DFT results

Crystal	Space group	Case	Theory	Result
FeCo2	I4/mmm	(103) surface, slab: large	r²SCAN	H2O adsorption energy (r2SCAN) -0.50 eV; NH3 adsorption energy (r2SCAN) -0.84 eV; H2O adsorption energy minus NH3 adsorption energy with the r2SCAN meta-GGA functional 0.338 eV
ScCoSn	Pnma	(101) surface	r²SCAN	H2O adsorption energy (r2SCAN) -0.98 eV; NH3 adsorption energy (r2SCAN) -1.16 eV; H2O adsorption energy minus NH3 adsorption energy with the r2SCAN meta-GGA functional 0.176 eV
ordered Mo3Ge0.5Si0.5	Pm-3	(100) slab, slab: large	r²SCAN	H2O adsorption energy (r2SCAN) -0.85 eV; NH3 adsorption energy (r2SCAN) -1.06 eV; H2O adsorption energy minus NH3 adsorption energy with the r2SCAN meta-GGA functional 0.211 eV
SmIr3B2	P6/mmm	(10-11) slab	r²SCAN	H2O adsorption energy (r2SCAN) -1.04 eV; NH3 adsorption energy (r2SCAN) -1.25 eV; H2O adsorption energy minus NH3 adsorption energy with the r2SCAN meta-GGA functional 0.213 eV
Ru2VIn	P4/mmm	(001) surface	r²SCAN	H2O adsorption energy (r2SCAN) -0.29 eV; NH3 adsorption energy (r2SCAN) -0.36 eV; H2O adsorption energy minus NH3 adsorption energy with the r2SCAN meta-GGA functional 0.076 eV
ordered Mg0.8Cd0.2Ag	P4/mmm	-	r²SCAN	H2O adsorption energy (r2SCAN) -0.66 eV; NH3 adsorption energy (r2SCAN) -0.86 eV; H2O adsorption energy minus NH3 adsorption energy with the r2SCAN meta-GGA functional 0.199 eV
Y2AgGa	Fm-3m	(110) slab	r²SCAN	H2O adsorption energy (r2SCAN) -1.08 eV; NH3 adsorption energy (r2SCAN) -1.07 eV; H2O adsorption energy minus NH3 adsorption energy with the r2SCAN meta-GGA functional -0.007 eV
BaCu3O4	Cmmm	(001) slab	r²SCAN	H2O adsorption energy (r2SCAN) -0.83 eV; NH3 adsorption energy (r2SCAN) -0.63 eV; H2O adsorption energy minus NH3 adsorption energy with the r2SCAN meta-GGA functional -0.202 eV
Cu3In	P6_3/mmc	(10-10) slab	r²SCAN	H2O adsorption energy (r2SCAN) -0.32 eV; NH3 adsorption energy (r2SCAN) -0.52 eV; H2O adsorption energy minus NH3 adsorption energy with the r2SCAN meta-GGA functional 0.197 eV
Ag2ZnSiSe3S	Cm	(010) slab	r²SCAN	H2O adsorption energy (r2SCAN) -0.96 eV
CaCu3Mn2Ru2O12	Pn-3	(110) slab, slab: large	r²SCAN	H2O adsorption energy (r2SCAN) -0.81 eV; NH3 adsorption energy (r2SCAN) -1.70 eV; H2O adsorption energy minus NH3 adsorption energy with the r2SCAN meta-GGA functional 0.891 eV
WNi3	Pmmn	(100) slab	r²SCAN	H2O adsorption energy (r2SCAN) -0.87 eV
RuIr3	I4/mmm	(112) slab	r²SCAN	H2O adsorption energy (r2SCAN) -0.67 eV; NH3 adsorption energy (r2SCAN) -1.20 eV; H2O adsorption energy minus NH3 adsorption energy with the r2SCAN meta-GGA functional 0.539 eV
Sc2Mo	P4/nmm	(001) slab	r²SCAN	H2O adsorption energy (r2SCAN) -0.86 eV; NH3 adsorption energy (r2SCAN) -0.92 eV; H2O adsorption energy minus NH3 adsorption energy with the r2SCAN meta-GGA functional 0.064 eV
FeCo2Sn2	Pmma	(001) slab, slab: large	r²SCAN	H2O adsorption energy (r2SCAN) -0.37 eV; NH3 adsorption energy (r2SCAN) -0.65 eV; H2O adsorption energy minus NH3 adsorption energy with the r2SCAN meta-GGA functional 0.279 eV
Hf3Ru4In	R-3m	-	r²SCAN	H2O adsorption energy (r2SCAN) -0.79 eV; NH3 adsorption energy (r2SCAN) -0.95 eV; H2O adsorption energy minus NH3 adsorption energy with the r2SCAN meta-GGA functional 0.16 eV